Computed values

Q: What does DFT-PBEsol give for rhombohedral Na₂LiAc₃Sb₃H₃ (space group R32, No. 155) (remark: doubtful)?
A: The mean electronic relative permittivity is 11.83 and the long-wavelength refractive index (mean over directions) is 3.440.

Q: What does DFT-r2SCAN give for trigonal BaSrAl₄O₈ (space group P3̄1m, No. 162)?
A: The mean electronic relative permittivity is 2.925, the long-wavelength refractive index (mean over directions) is 1.710 and the birefringence (extraordinary less ordinary index) is -0.025.

Task: estimate the DFT-r2SCAN result for triclinic Au₄Se₄Br₃Cl (space group P1, No. 1) (remark: doubtful).
Answer: mean electronic relative permittivity 7.995 and long-wavelength refractive index (mean over directions) 2.828

Q: What does r2SCAN+D3(BJ) give for rhombohedral K₂Rb₂SeTe (space group R3m, No. 160)?
A: The mean electronic relative permittivity is 3.181, the long-wavelength refractive index (mean over directions) is 1.784 and the birefringence (extraordinary less ordinary index) is 0.000.